With PET-MAD-S 1.6 (machine-learned potential), we obtain for Cd2Mg2SSe3 in P1, triclinic an incompressibility of 47 GPa.

With PBEsol, we obtain for Au2BaY in P4/mmm, tetragonal an incompressibility of 59 GPa.